DFT results

HSE06 ΔSCF on r2SCAN+rVV10 geometries run on pristine am-InGaZnO4 surface, Cl atom (bonded to Zn, and to In of the surface) of intact adsorbed ZnCl2, coverage 0.86 per nm² (remark: its lab check passed, but had no case like this; one small patch, and a learned potential made the glass) finished: EB(Cl 2p3/2) (adsorbate-free surface E_vac = 0, calibrated to one experimental line) = 204.62 eV
PBE0-D3(BJ)//ωB97X-D3(BJ) run on the gas-phase ion-pair formation e⁻ + CoI2 → CoI⁺ + I⁻ + e⁻ (remark: not checked against measurements; an electronic state is unsure) finished: thermochemical threshold Eth(0 K) = 8.15 eV
HSE06+rVV10 on r2SCAN+rVV10 geometries run on single Ag atom on suspended 1H-MoS2 monolayer with three S-column vacancies surrounding a single ring (remark: not checked against measurements; assumes that the spin changes freely) finished: permeation barrier across the sheet, referenced to the landing site = 1.96 eV
DFT-HSE06 run on Al2O3/SiO2 on Si(001), Si atom (bonded to 4 O at 1.60 to 1.66 Å; 2.4 Å into the amorphous SiO2 from the SiO2/Al2O3 interface nearest the channel's upper face) in a stack (remark: one small model of the interface) finished: silicon partial atomic charge (IAO scheme, ground state) = 1.81 e
r2SCAN on r2SCAN+rVV10 geometries run on clean C54-TiSi2(001), Si atom (bonded to 2 H and 2 I) of intact adsorbed SiH2I2, coverage 0.64 per nm² (remark: the thin slab distorts; the surface is metastable, as it has a lower form; at best metastable, as a reacted form is lower) finished: initial-state Bader charge of Si (no core hole) = 2.13 e, final-state partial charge on Si from Bader analysis, including the charge of the core hole = 0.82 e, Bader electrons gained by the adsorbate upon core-hole creation (overestimates the charge transfer) = 1.14
optB88-vdW//r2SCAN+rVV10 run on amorphous Al2O3 with 7.2×10¹⁴ OH/cm², reaction CoCp(CO)2 → Co(C5H5)(CO)* + CO (CoCp(CO)2 = dicarbonyl(cyclopentadienyl)cobalt), 1.11 nm² cell (remark: r2SCAN+rVV10 missed its lab check on barriers; includes a surface proton's move; one patch of a glass that a learned potential made; the slab has a lower form) finished: activation energy Ea referenced to the adsorbed state = 1.58 eV
DFT-PBEsol run on perovskite SrHfO3 with 1 Ga for Hf and 1 F for O in 8 formula units, lowest arrangement found, stress-free, space group P1, pseudocubic axes a ≤ b ≤ c, single domain at 0 K and fixed strain (remark: not checked against measurements) finished: εr along c between E = −1 and +1 MV/cm = 30.5, P_ind (1 MV/cm, c axis, stiffer polarity) = 2.61 μC/cm², Wst at 1 MV/cm (along c, stiffer sense) = 1.30 J/cm³, ΔPc at 1 MV/cm (E ∥ c, softer sense) = 2.62 μC/cm², stored energy density W at E = 1 MV/cm (E ∥ c, softer sense) = 1.31 J/cm³
DFT-r2SCAN run on Si dangling bond (backed by three O) with added OH near the interface of SiO2 on Si(110), 4.3 Å into the amorphous SiO2 from interface 2 (remark: one site in one model; the site was built around H, so may be tight; a lower structure may be missing; not checked against measurements) finished: OH binding energy (positive = bound) vs. the free radical, charge state 0 before and after = 6.02 eV, binding energy (positive if bound) relative to a free OH radical (Fermi level at the VBM of Si) = 5.48 eV, binding energy (positive if bound) relative to a free OH radical (Fermi level at mid-gap of Si) = 5.86 eV, binding energy (positive if bound) relative to a free OH radical (Fermi level at the CBM of Si) = 6.02 eV
RPBE + transition-state theory with r2SCAN vibrations run on AlHf (Cmcm, orthorhombic), 0.2 at.% excess Hf (remark: the same calculation in r2SCAN missed its lab check on diffusion in compounds; a lower path may exist) finished: diffusion activation energy Q in the b direction at 300 °C for net transport of entire formula units (not tracer diffusion) = 5.05 eV, log10[Df.u. (cm² s⁻¹)] for net mass transport, not tracer diffusion, at 100 °C, ∥ b = -66.8, log10[Df.u. (cm² s⁻¹)] for net mass transport, not tracer diffusion, at 300 °C, ∥ b = -43.0, log10[Df.u. (cm² s⁻¹)] for net mass transport, not tracer diffusion, at 400 °C, ∥ b = -36.4
harmonic transition-state theory on optB88-vdW//rev-vdW-DF2 run on decomposition of surface-bound C2H6 to surface-bound C2H5 and hydrogen adatom on Ru(10-11) (remark: the same calculation in rev-vdW-DF2 missed its lab check on barriers) finished: base-10 logarithm of the forward reaction rate constant in s⁻¹ at 200 °C = 6.9, base-10 logarithm of the forward reaction rate constant in s⁻¹ at 300 °C = 7.7, base-10 logarithm of the forward reaction rate constant in s⁻¹ at 400 °C = 8.4, common logarithm of the rate constant of the back reaction in s⁻¹ per site, at 300 °C and unit coverages = 5.2, log10 of the probability of reaction per surface impingement from the gas at 300 °C = -3.4
r2SCAN-D4//ωB97X-D3(BJ) run on the gas-phase reaction HfCp2Cl2 + SiH3OH → Hf(OSiH3)CpCl2 + CpH, second reactant: a molecular model of a lone silanol, in its smallest model; surface modeled: silica (remark: not checked against measurements) finished: ΔHr(T = 298 K) = -24.2 kJ/mol
optB88-vdW//rev-vdW-DF2 run on CH3CH(CH3)O adsorbed on Cu(111) (remark: the same calculation in rev-vdW-DF2 missed its lab check) finished: formation energy w.r.t. CH4(g) + H2O(g) + H2(g) = 1.54 eV